Calculated properties

[r²SCAN shifted to the HSE06 gap] rubidium sodium technetium fluoride RbNaTcF6 [P-31c, no. 163]: absorption threshold for vertical transitions at α = 1 μm⁻¹ = 6.01 eV, theoretical E_onset − Eg = 1.49 eV, absorption threshold for vertical transitions at α = 10 μm⁻¹ = 7.76 eV, direct optical absorption coefficient α at λ = 589 nm = 0.00 per μm, ideal solar cell efficiency for a 0.5 μm thick absorber with direct absorption only = 0.0 %
[DFT-r2SCAN] intermetallic PtCu5Au2 [I4/mmm, no. 139]: imaginary part of the interband dielectric function at 3 eV = 8.7, imaginary part of the interband dielectric function at 5 eV = 5.4
[r²SCAN+rVV10] C15H11ClO2 [P21]: hole effective mass along [100] = 3.8 mₑ, effective hole mass parallel to b = 9.7 mₑ
[r²SCAN+rVV10] C13H9BrF3N [P21/m, no. 11]: formation enthalpy = -0.29 eV/atom
[r²SCAN+U] rubidium silver plutonium bromide RbAgPuBr6 [P-31c, no. 163]: net magnetization = 0.13 T
[HSE06 with spin–orbit coupling] magnesium mercury selenide MgHg4Se5 [I-4m2, no. 119]: effective mass of holes mh along the highest-mass direction = 1.3 mₑ, mh* (DOS) = 0.64 mₑ, VB effective density of states at 300 K = 1.3e+19 cm^-3
[DFT-r2SCAN] sodium thallium palladium oxide Na3Tl3PdO8 [R-3m, no. 166]: mean atomic volume = 13.8 A^3/atom
[DFT-r2SCAN] tantalum carbide Ta6C5 [C2/m, no. 12]: Ta 5d PDOS at EF (states/eV/Ta atom) = 0.43, C 2p PDOS at EF (states/eV/C atom) = 0.12
[DFT-r2SCAN] yttrium copper aluminum silicide Y2Cu4AlSi3 [P-4m2, no. 115]: average Bader charge of Y = 1.71 e, average Bader charge of Cu = -0.82 e, average Bader charge of Al = 1.56 e, average Bader charge of Si = -0.56 e
[DFT-r2SCAN] intermetallic Ni2Pt3Ag [P4/mmm, no. 123]: Drude plasma energy ħΩ_p = 6.18 eV, vF,rms = 5.03 ×10⁵ m/s, resistivity–mean free path product (ρλ) = 8.31 ×10⁻¹⁶ Ω m², minimum plasma frequency = 4.95 eV, highest plasma frequency ωp in any direction = 6.71 eV, resistivity × MFP along the best axis = 7.06 ×10⁻¹⁶ Ω m²
[DFT-r2SCAN] ScPd6Cu [P4/mmm]: unscreened Drude ħω_p = 4.57 eV, minimum unscreened plasma energy over polarizations = 4.26 eV, lowest-energy plasmon = 8.71 eV, opaque-surface solar absorptance α_sol = 37 %, luminous transmittance of a 10 nm thick film = 18 %, hyperbolic spectral bandwidth Δ(ħω) = 0.00 eV
[DFT-r2SCAN] intermetallic Rh2WGa [P4/mmm, no. 123]: closest Rh–Ga contact distance = 2.60 angstrom, closest Rh–W contact distance = 2.73 angstrom
[r²SCAN+U] LiCaNiF6 [P-31c]: electric field gradient (EFG) Vzz at lithium nuclei = -0.011 ×10²¹ V/m², asymmetry parameter η of the Li EFG tensor = 0.00, Li NQCC (absolute value) = 0.010 MHz, highest NQR transition frequency for Li = 0.005 MHz, electric field gradient (EFG) Vzz at calcium nuclei = -1.11 ×10²¹ V/m², asymmetry parameter η of the Ca EFG tensor = 0.00
[DFT-r2SCAN] nickel iron chromium sulfide NiFeCr4S8 [F-43m, no. 216]: R at λ = 450 nm = 31 %, R at λ = 550 nm = 30 %, R at λ = 633 nm = 34 %, R at λ = 650 nm = 34 %
[r²SCAN+U] Na2CeNiF8 [P-1]: energy above hull (E_hull) = 90 meV/atom, volumetric mass density = 4.22 g/cm³
[DFT-r2SCAN] Ta4GaC2P [P-6m2, no. 187]: B0 = 222 GPa
[r²SCAN+rVV10] GeO [I4/m, no. 87]: electric field gradient (EFG) Vzz at germanium nuclei = -14.6 ×10²¹ V/m², asymmetry parameter η of the Ge EFG tensor = 0.22, Ge NQCC (absolute value) = 69.3 MHz, highest NQR transition frequency for Ge = 11.5 MHz, electric field gradient (EFG) Vzz at oxygen nuclei = -9.60 ×10²¹ V/m², asymmetry parameter η of the O EFG tensor = 0.27
[r²SCAN+rVV10 shifted to the HSE06 gap] Cs2RbLuCl6 [Fm-3m]: n(0) = 1.63, clamped-ion dielectric permittivity ε(∞) = 2.65, refractive index at 589 nm = 1.65, V-number = 45, absorption threshold for vertical transitions at α = 1 μm⁻¹ = 6.60 eV, theoretical E_onset − Eg = 0.14 eV
[DFT-r2SCAN] strontium lanthanum iridium oxide SrLa2IrO6 [P21/c, no. 14], Ir-193 Mossbauer data: Ir isomer shift relative to Ir metal = -1.16 mm/s
[DFT-r2SCAN] AuAsO4 [I-4, no. 82]: B0 = 58 GPa
[DFT-r2SCAN] zirconium titanium oxide ZrTi2O6 [Cm, no. 8]: elastic modulus c46 = -7.2 GPa
[DFT-r2SCAN] Ba2Pd6SbP [R-3m, no. 166]: average Bader charge of Ba = 1.35 e, average Bader charge of Pd = -0.42 e, average Bader charge of Sb = -0.01 e, average Bader charge of P = -0.13 e
[DFT-r2SCAN] intermetallic VFeCu [Cmcm, no. 63]: worst-axis resistivity scaling figure of merit ρ0 × λ = 18.9 ×10⁻¹⁶ Ω m², degree of spin polarization of the current = -10 %
[r²SCAN+U] AgCrO2F2 [P21/m, no. 11]: silver 4d occupation number per atom = 9.7, centroid of the occupied Ag 4d PDOS (E_VBM = 0) = -1.57 eV, chromium 3d occupation number per atom = 3.8, centroid of the occupied Cr 3d PDOS (E_VBM = 0) = -3.87 eV, oxygen 2p occupation number per atom = 4.7, centroid of the occupied O 2p PDOS (E_VBM = 0) = -3.59 eV